DFT results

According to HSE06, Zn_Ag in Ag2F7K3 (Ccce, orthorhombic) (substitution level 1/4) has a near-Fermi-level density of states (DOS, window half-width ≈ 0.4 eV) of 0.162 states/eV per atom.

At the HSE06 level, neutral Hf_Pd (site 2 of 5) in AgHfPd14 (P4/mmm, tetragonal) (supercell size: 32 atoms) (remark: doubtful) shows a near-Fermi-level density of states (DOS, window half-width ≈ 0.4 eV) of 0.577 states/eV per atom.

At the LDA level, As_Ti in 1T-S2Ti (substitution level 1/9) shows a calculated energy gap between occupied and unoccupied states of 0.000 eV.

At the PBEsol level, AuGaSc (P63/mmc, hexagonal) shows a lowest Γ-point phonon frequency excluding acoustic modes (imaginary reported as negative) of -31.80 cm-1.

According to MACE-MPA-0 (machine-learned potential), BaMgBi2 (P4/nmm) (remark: without LO-TO splitting) has a highest phonon wavenumber at q = 0 (without LO–TO splitting) of 238 cm-1.

According to PET-OMat-S (machine-learned potential), a neutral H interstitial in TiIrAl3 (Pm-3m) (30-atom cell, from the pure elements) has a ΔEf of 0.81 eV.

At the evGW0@r2SCAN level, neutral V_F in BaF6MnZn (P312, trigonal) (supercell size: 27 atoms) shows a calculated largest eigenvalue gap in the neighborhood of the Fermi level of 3.597 eV and a calculated energy gap between occupied and unoccupied states of 3.597 eV.

According to PBEsol, an AgCuIn2Se4(100) slab (I-42m, tetragonal) (t_film = 14.8 Å) has an electron affinity of 5.33 eV.

According to rMS-RPBEl, the (001) surface of MgRh4Se8 (F-43m) (10.4 Å film) has a near-Fermi-level density of states (DOS, window half-width ≈ 0.2 eV) of 0.573 states/eV per atom.

According to r²SCAN, CaIn6Pt (P4/mmm, tetragonal) (remark: doubtful: the k-mesh, or the interpolation on it, may be too coarse) has a lattice parameter a of 4.579 Å and a c lattice constant of 9.691 Å.

At the PBEsol level, SSe5Zn6 (R3, rhombohedral) shows a calculated largest eigenvalue gap in the neighborhood of the Fermi level of 1.388 eV and a calculated energy gap between occupied and unoccupied states of 1.388 eV.

According to SevenNet-l3i5 (machine-learned potential), Mg substituting for In (site 1 of 8) in In2PAs (Cm) (1 in 16) has a substitution energy of -0.63 eV.

According to r2SCAN+rVV10, Co_Cu (next to 8 In and 2 Ni) in AgCu2In8Ni (C222, orthorhombic) (substitution level 1/6) has a substitution energy of 0.35 eV.

According to PBEsol, neutral V_O in FHNiO (R3m, rhombohedral) (28-atom cell, chemical potentials of the pure elements) has a ΔEf of 3.82 eV.

According to MACE-MPA-0 (machine-learned potential), FeNiTe8Y10 (P4/m, tetragonal) has a formation enthalpy of -1.11 eV per atom.

According to HSE06, neutral V_Fe (site 1 of 2) in hexagonal BaFeO3 (supercell size: 30 atoms) (remark: doubtful: the run may have ended in a false, metastable or unconverged electronic or spin state) has a near-Fermi-level density of states (DOS, window half-width ≈ 0.4 eV) of 0.246 states/eV per atom, a spin polarization near the Fermi level of -49.63 %, a net spin magnetisation per cell of 18 Bohr magnetons and a largest atomic spin magnetic moment of 4.024 Bohr magnetons.